{"formula": "Pd8Cu3", "sg": "C2/m", "xc": "r2SCAN", "elastic modulus c46 [GPa]": -0.6}
{"formula": "Dy2CdTe4", "sg": "Fd-3m, #227", "xc": "r2SCAN+rVV10", "elastic modulus c11 [GPa]": 59.8, "elastic modulus c12 [GPa]": 41.2, "elastic modulus c44 [GPa]": 19.2}
{"formula": "ordered NiGe0.75Si0.25", "sg": "Pm, #6", "xc": "r2SCAN", "elastic modulus c11 [GPa]": 243, "elastic modulus c12 [GPa]": 154, "elastic modulus c13 [GPa]": 105, "elastic modulus c22 [GPa]": 204, "elastic modulus c23 [GPa]": 121, "elastic modulus c33 [GPa]": 208}
{"formula": "Ti5ZnIn2", "sg": "I4/mmm, #139", "xc": "r2SCAN", "elastic modulus c11 [GPa]": 143, "elastic modulus c12 [GPa]": 103, "elastic modulus c13 [GPa]": 63.2, "elastic modulus c33 [GPa]": 162, "elastic modulus c44 [GPa]": 78.3, "elastic modulus c66 [GPa]": 85.3}
{"formula": "La3P2Se", "sg": "Immm, #71", "xc": "r2SCAN+rVV10", "elastic modulus c11 [GPa]": 137, "elastic modulus c12 [GPa]": 25.3, "elastic modulus c13 [GPa]": 73.0, "elastic modulus c22 [GPa]": 185, "elastic modulus c23 [GPa]": 25.2, "elastic modulus c33 [GPa]": 136}
{"formula": "Sr2InSn2", "sg": "C2/m, #12", "xc": "r2SCAN", "elastic modulus c46 [GPa]": -8.7}
{"formula": "KBCF6", "sg": "P21/c, #14", "xc": "r2SCAN", "elastic modulus c11 [GPa]": 31.2, "elastic modulus c12 [GPa]": 8.7, "elastic modulus c13 [GPa]": 13.8, "elastic modulus c22 [GPa]": 38.3, "elastic modulus c23 [GPa]": 9.3, "elastic modulus c33 [GPa]": 36.4}
{"formula": "Zr6Ti4Al3Sb3", "sg": "P-62m, #189", "xc": "r2SCAN", "elastic modulus c11 [GPa]": 221, "elastic modulus c12 [GPa]": 112, "elastic modulus c13 [GPa]": 39.9, "elastic modulus c33 [GPa]": 235, "elastic modulus c44 [GPa]": 64.7}
{"formula": "HgC4N2H4Cl2", "sg": "C2/m, #12", "xc": "r2SCAN+rVV10", "elastic modulus c44 [GPa]": 3.5, "elastic modulus c55 [GPa]": 8.7, "elastic modulus c66 [GPa]": 6.9, "elastic modulus c15 [GPa]": -6.4, "elastic modulus c25 [GPa]": -0.5, "elastic modulus c35 [GPa]": -1.7}
{"formula": "monoclinic cesium hydrogen sulfate", "xc": "r2SCAN", "elastic modulus c44 [GPa]": 11.3, "elastic modulus c55 [GPa]": 6.3, "elastic modulus c66 [GPa]": 7.4, "elastic modulus c15 [GPa]": 0.1, "elastic modulus c25 [GPa]": 0.2, "elastic modulus c35 [GPa]": -6.4}
{"formula": "Li2SnTeO6", "sg": "Pnn2", "xc": "r2SCAN", "elastic modulus c11 [GPa]": 144, "elastic modulus c12 [GPa]": 41.3, "elastic modulus c13 [GPa]": 73.0, "elastic modulus c22 [GPa]": 271, "elastic modulus c23 [GPa]": 93.7, "elastic modulus c33 [GPa]": 214}
{"formula": "CaY3Mn4O12", "sg": "Pm", "xc": "r2SCAN+U", "elastic modulus c46 [GPa]": 4.1}
{"formula": "uranium antimonide (USb)", "sg": "R-3m, #166", "xc": "r2SCAN+rVV10", "elastic modulus c11 [GPa]": 99.1, "elastic modulus c12 [GPa]": 24.3, "elastic modulus c13 [GPa]": 55.9, "elastic modulus c33 [GPa]": 109, "elastic modulus c44 [GPa]": 58.7, "elastic modulus c14 [GPa]": -28.2}
{"formula": "Ca2ScHfO6", "sg": "P21/c, #14", "xc": "r2SCAN", "elastic modulus c46 [GPa]": 0.3}
{"formula": "Sn4Se3S2", "sg": "C2/m", "xc": "r2SCAN+rVV10", "elastic modulus c11 [GPa]": 56.1, "elastic modulus c12 [GPa]": 37.5, "elastic modulus c13 [GPa]": 34.1, "elastic modulus c22 [GPa]": 75.7, "elastic modulus c23 [GPa]": 26.2, "elastic modulus c33 [GPa]": 65.7}
{"formula": "CuCo2(PO4)2", "sg": "P-1, #2", "xc": "r2SCAN+U", "elastic modulus c45 [GPa]": -7.1, "elastic modulus c46 [GPa]": 5.4, "elastic modulus c56 [GPa]": -7.0}
{"formula": "ScWFe", "sg": "Imma, #74", "xc": "r2SCAN", "elastic modulus c11 [GPa]": 312, "elastic modulus c12 [GPa]": 91.0, "elastic modulus c13 [GPa]": 114, "elastic modulus c22 [GPa]": 213, "elastic modulus c23 [GPa]": 88.5, "elastic modulus c33 [GPa]": 194}
{"formula": "barium yttrium oxide (BaY2O4)", "sg": "Pnma, #62", "xc": "r2SCAN", "elastic modulus c11 [GPa]": 191, "elastic modulus c12 [GPa]": 70.6, "elastic modulus c13 [GPa]": 79.4, "elastic modulus c22 [GPa]": 262, "elastic modulus c23 [GPa]": 86.1, "elastic modulus c33 [GPa]": 205}
{"formula": "MnGa4O8", "sg": "C2/m, #12", "xc": "r2SCAN+U", "elastic modulus c11 [GPa]": 190, "elastic modulus c12 [GPa]": 122, "elastic modulus c13 [GPa]": 123, "elastic modulus c22 [GPa]": 384, "elastic modulus c23 [GPa]": 104, "elastic modulus c33 [GPa]": 321}
{"formula": "C6H8CaN2O8S2", "sg": "P-1, #2", "xc": "r2SCAN+rVV10", "elastic modulus c11 [GPa]": 30.7, "elastic modulus c12 [GPa]": 19.6, "elastic modulus c13 [GPa]": 20.4, "elastic modulus c22 [GPa]": 45.9, "elastic modulus c23 [GPa]": 33.6, "elastic modulus c33 [GPa]": 81.9}
{"formula": "SrMg3Si2", "sg": "C2/m", "xc": "r2SCAN", "elastic modulus c46 [GPa]": -7.9}
{"formula": "BaGa2GeSe6", "sg": "P1", "xc": "r2SCAN+rVV10", "elastic modulus c45 [GPa]": 3.3, "elastic modulus c46 [GPa]": 1.3, "elastic modulus c56 [GPa]": 2.9}
{"formula": "BaSrPd2In4", "sg": "Amm2", "xc": "r2SCAN", "elastic modulus c44 [GPa]": 23.1, "elastic modulus c55 [GPa]": 21.0, "elastic modulus c66 [GPa]": 44.3}
{"formula": "NiPd4", "sg": "R-3m", "xc": "r2SCAN", "elastic modulus c11 [GPa]": 293, "elastic modulus c12 [GPa]": 142, "elastic modulus c13 [GPa]": 116, "elastic modulus c33 [GPa]": 314, "elastic modulus c44 [GPa]": 58.7, "elastic modulus c14 [GPa]": -23.8}
{"formula": "Sr4Mn2O7", "sg": "P21/c, #14", "xc": "r2SCAN+U", "elastic modulus c11 [GPa]": 219, "elastic modulus c12 [GPa]": 65.7, "elastic modulus c13 [GPa]": 72.9, "elastic modulus c22 [GPa]": 165, "elastic modulus c23 [GPa]": 63.3, "elastic modulus c33 [GPa]": 180}
{"formula": "Sc2MgPt2", "sg": "P4/mbm, #127", "xc": "r2SCAN", "elastic modulus c11 [GPa]": 133, "elastic modulus c12 [GPa]": 111, "elastic modulus c13 [GPa]": 101, "elastic modulus c33 [GPa]": 139, "elastic modulus c44 [GPa]": 42.5, "elastic modulus c66 [GPa]": 39.2}
{"formula": "CoPt2O6", "sg": "P-31m, #162", "xc": "r2SCAN+U", "elastic modulus c11 [GPa]": 323, "elastic modulus c12 [GPa]": 143, "elastic modulus c13 [GPa]": 117, "elastic modulus c33 [GPa]": 164, "elastic modulus c44 [GPa]": 74.5, "elastic modulus c15 [GPa]": -26.8}
{"formula": "Ni2SiO4", "sg": "Pnma", "xc": "r2SCAN+U", "elastic modulus c44 [GPa]": 86.2, "elastic modulus c55 [GPa]": 82.2, "elastic modulus c66 [GPa]": 72.8}
{"formula": "Pd8Au2Sn", "sg": "C2/m, #12", "xc": "r2SCAN", "elastic modulus c46 [GPa]": -2.2}
{"formula": "BaSrRu2Si2", "sg": "P4mm, #99", "xc": "r2SCAN+rVV10", "elastic modulus c11 [GPa]": 124, "elastic modulus c12 [GPa]": 34.7, "elastic modulus c13 [GPa]": 9.3, "elastic modulus c33 [GPa]": 13.2, "elastic modulus c44 [GPa]": 11.2, "elastic modulus c66 [GPa]": 63.0}
{"formula": "Pd4Pt3Zn2", "sg": "C2/m, #12", "xc": "r2SCAN", "elastic modulus c11 [GPa]": 245, "elastic modulus c12 [GPa]": 170, "elastic modulus c13 [GPa]": 178, "elastic modulus c22 [GPa]": 248, "elastic modulus c23 [GPa]": 179, "elastic modulus c33 [GPa]": 239}
{"formula": "NiSeO3", "sg": "Pnma", "xc": "r2SCAN+U", "elastic modulus c44 [GPa]": 88.4, "elastic modulus c55 [GPa]": 65.5, "elastic modulus c66 [GPa]": 59.5}